DFT results

## CaAg2GeO4 in I-42m, +2.4% uniaxial strain along [100], other dimensions held
LDA results
calculated direct gap E_g,dir: 0.320 eV

## CdHg2S3 in Imm2
Stillinger-Weber (force field) results
atomic volume: 25.0 Å^3/atom

## WRuO4 in P-42_1m, #113
PBE results
remark: doubtful: it includes the strain energy of another functional's geometry
ΔH_f: -1.58 eV per atom

## Al3As2Sb in I-4m2
r²SCAN results
atomic volume: 25.0 Å^3/atom